{"formula": "hexagonal MoNbS₈Ti₂", "sg": "P-6m2, No. 187", "case": "constrained to the NbW₂MoS₈ lattice", "xc": "PBE+D3(BJ)", "mean nearest-neighbour (NN) spacing [Å]": 2.410, "average of the 6 shortest interatomic distances from the Ti site [Å]": 2.396}
{"formula": "orthorhombic Cd₃SeTe₂", "sg": "Imm2, No. 44", "xc": "HSE03", "calculated direct band gap [eV]": 1.090}
{"formula": "InAlO3", "sg": "P63/mmc", "case": "+1% biaxial strain in the (0001) plane", "xc": "DFT (PBEsol)", "calculated Eg [eV]": 2.17}
{"formula": "Sb₂SeTe₂", "case": "2D slab, in-plane strain: -3%, biaxial", "xc": "DFT-LDA", "remark": "doubtful", "IP [eV]": 5.28}
{"formula": "hexagonal Au₂HgInSn", "sg": "P-6m2, No. 187", "xc": "DFT (PBEsol)", "formation energy per atom [eV/atom]": -0.15}
{"formula": "SnGeO4", "sg": "I41/a", "xc": "SevenNet-l3i5 (machine-learned potential)", "atomic volume [Å³ per atom]": 10.8}
{"formula": "cubic BaO₃Ti", "sg": "Pm-3m, No. 221", "case": "+2.4% biaxial strain parallel to (001)", "xc": "r2SCAN meta-GGA", "total energy per atom referenced to zero strain [meV/atom]": 14.13, "average of the two in-plane principal stresses (tension taken as positive) [GPa]": 7.381}
{"formula": "pyrite P₂Pt", "case": "under biaxial strain of +3% in the (001) plane, other dimensions fixed", "xc": "DFT (PBEsol)", "average electron effective mass [m_e]": 0.20}
{"formula": "trigonal Al₂C₄Nb₃Ti₃", "sg": "P-3m1, No. 164", "case": "-3% biaxial strain parallel to (10-10)", "xc": "SevenNet-l3i5 (machine-learned potential)", "total energy per atom referenced to zero strain [meV/atom]": 24.76, "average of the two in-plane principal stresses (tension taken as positive) [GPa]": -10.18}
{"formula": "monoclinic Ag₅CuSn₂", "sg": "Pm, No. 6", "case": "under biaxial strain of +3% in the (001) plane, other dimensions fixed", "xc": "DFT (PBE)", "total energy per atom referenced to zero strain [meV/atom]": 11.54}
{"formula": "orthorhombic ordered AlP₀.₂₅As₀.₅Sb₀.₂₅", "sg": "Pmm2, No. 25", "xc": "DFT-LDA", "hole effective mass (harmonic mean over directions) [m_e]": 0.350}
{"formula": "Mg2InVO6", "sg": "Cc", "xc": "DFT (PBE)", "formation energy per atom [eV/atom]": -2.23}